{"compound": "Am2O2BrCl", "space_group": "P21/m", "system": "2 + 2 superlattice", "method": "DFT (PBEsol)", "atomic volume [Å³ per atom]": 18}
{"compound": "4H-SnS₂", "space_group": "P6₃mc", "method": "PET-MAD-S 1.6+D3(BJ) (machine-learned potential)", "atomic volume [Å³ per atom]": 23}
{"compound": "monoclinic CoGe", "method": "DFT (PBEsol)", "atomic volume [Å³ per atom]": 13}
{"compound": "CsZnAs", "space_group": "P63/mmc", "method": "DFT (r2SCAN)", "atomic volume [Å³ per atom]": 31}